Simulation summary

Within DFT (LDA), C14H12Cl6Si2 (P-1) (remark: doubtful) is found to have an electron effective mass of 2.30 m_e.
LiLuS₂ (R3̄m) (-4.5% (0001) biaxial strain) was studied in DFT-HSE06, where its electron effective mass equals 0.39 m_e.
BaSiP₂O₈ (C2/m) was studied in DFT-PBEsol, where its electron effective mass equals 0.50 m_e.
BaSrLaTaO₆ (Cm) (uniaxial strain ε = +3% along [001]) was studied in DFT-PBEsol, where its electron effective mass equals 0.85 m_e.
Sr4Hf3O10 (I4/mmm) was studied in mBJ, where its electron effective mass equals 0.59 m_e.
Cs₂PtI₆ (cesium hexaiodoplatinate) (Fm3̄m) (+1.5% (111) biaxial strain) was studied in mBJ, where its electron effective mass equals 0.58 m_e.
Within r²SCAN+D3(BJ), BiSeI (bismuth selenoiodide) (P2₁/m) is found to have an electron effective mass of 0.26 m_e.
Within GAM, C₆Cl₂N₂S₄ (P2₁/c) (under an applied pressure of 2 GPa) is found to have an electron effective mass of 1.24 m_e.
Within DFT-r2SCAN, Zn₅In₂S₈ (I4̄m2) (ε = +1.6% along [110], all other strain components zero) is found to have an electron effective mass of 0.20 m_e.
Ag₃NO₃Se (R3c) (uniaxial strain ε = +0.5% along [11̄00]) was studied in DFT-r2SCAN, where its electron effective mass equals 0.47 m_e.
BaSrCa₄P₂Bi₂ (I4mm) was studied in WC, where its electron effective mass equals 0.16 m_e.
Au2Se (Pn-3m) was studied in TM, where its electron effective mass equals 0.34 m_e.
Sb₃N₅ (C2/c) was studied in DFT-r2SCAN (remark: doubtful: the gap is so narrow that the bands may be inverted), where its electron effective mass equals 0.11 m_e.
C₃₂H₃₀O₈S₂ (P1̄) (under an applied pressure of 2 GPa) was studied in rVV10 (remark: doubtful), where its electron effective mass equals 3.72 m_e.
BaTl₂Se₂O₈ (R3̄m) was studied in DFT-HSE06, where its electron effective mass equals 0.90 m_e.
Within HSE06+D3(BJ), CO₂ (carbon dioxide) (C2/c) (under an applied pressure of 3 GPa) is found to have an electron effective mass of 0.68 m_e.